First-principles data

Task: estimate the GGA-PBEsol result for the (001) surface plane of Ti$_6$C$_2$N (space group P4$_2$/mnm, no. 136) (9.2 Å slab).
Answer: work function φ 3.3 eV

Task: estimate the r2SCAN+SOC result for the (110) surface plane of Ta$_8$Nb (space group I4/mmm, no. 139) (13.9 Å slab).
Answer: work function φ 4.8 eV

Task: estimate the GGA-PBEsol result for a (100)-cut slab of SrAuBi$_2$ (~7 Å thick, indexed on the ordered crystal's axes).
Answer: work function φ 3.5 eV

Task: estimate the WC result for the (100) surface plane of TaRhNiCu (space group I-4m2, no. 119) (5.7 Å slab).
Answer: work function φ 4.4 eV

Task: estimate the HSE result for the (110) surface plane of CaY$_2$Pd (space group P4/mmm, no. 123) (5.0 Å slab).
Answer: work function φ 2.9 eV

Task: estimate the GGA-PBEsol result for the (11-20) surface plane of AuSn$_2$Sb (space group R3m, no. 160) (6.2 Å slab).
Answer: work function φ 4.3 eV

Q: What does LDA give for a substitutional iodine impurity at the selenium site in a sheet of VSe$_2$ (on 1 of 24 sublattice sites) (remark: doubtful)?
A: The work function φ is 5.5 eV.

Task: estimate the GGA-PBEsol result for the (10-10) surface plane of MgYPd$_4$Sn$_2$ (space group R-3m, no. 166) (4.0 Å slab).
Answer: work function φ 3.6 eV

Task: estimate the HSE result for the (110) surface plane of SrMg$_4$ (space group I4/m, no. 87) (10.2 Å slab).
Answer: work function φ 3.7 eV

Task: estimate the GGA-PBEsol result for the (110) surface plane of MgSn$_2$Sb$_2$ (space group Cmc2$_1$, no. 36) (9.1 Å slab).
Answer: work function φ 4.0 eV

Task: estimate the r²SCAN result for the (100) surface of ScPtCu (space group I4mm) (5.0 Å film).
Answer: work function φ 3.8 eV

Q: What does GGA-PBEsol give for the (110) surface plane of Ta$_4$WC$_5$ (space group I4/mmm, no. 139) (8.8 Å slab)?
A: The work function φ is 3.8 eV.